Simulation summary

| crystal | space group | functional | result |
|---|---|---|---|
| orthorhombic lithium gallium ditelluride | Pna2₁ | r2SCAN+D4 | volumetric mass density 4.64 g/cm3; energy relative to competing phases -20 meV per atom |
| quaternary Heusler HfVCrAl | - | r2SCAN+rVV10 | volumetric mass density 7.87 g/cm3; energy relative to competing phases -53 meV per atom; cohesive energy per atom 5.08 eV per atom |
| orthorhombic CsCu₂Se₃ | Cmcm | r2SCAN | volumetric mass density 5.12 g/cm3; cohesive energy per atom 3.22 eV per atom; electronic DOS g(EF) 0.365 per eV per atom |
| monoclinic Mn₃V₇O₁₀ | P2/m | r2SCAN+rVV10 | volumetric mass density 5.69 g/cm3; energy relative to competing phases 99 meV per atom; cohesive energy per atom 5.83 eV per atom |
| triclinic SnO(OH)₂ | P1 | r2SCAN+rVV10 | volumetric mass density 4.47 g/cm3; energy relative to competing phases 90 meV per atom; cohesive energy per atom 4.17 eV per atom |
| HfPtGa5 | P4/mmm | r2SCAN | volumetric mass density 9.96 g/cm3; energy relative to competing phases 80 meV per atom; cohesive energy per atom 4.17 eV per atom; electronic DOS g(EF) 0.36 per eV per atom |
| orthorhombic Ti₂ZnB₂ | Cmmm | PBE | volumetric mass density 5.38 g/cm3; energy relative to competing phases -6 meV per atom; cohesive energy per atom 5.56 eV per atom; electronic DOS g(EF) 0.31 per eV per atom |
| LiAgTe2F10 | C2 | r2SCAN+D4 | volumetric mass density 4.42 g/cm3; energy relative to competing phases 20 meV per atom |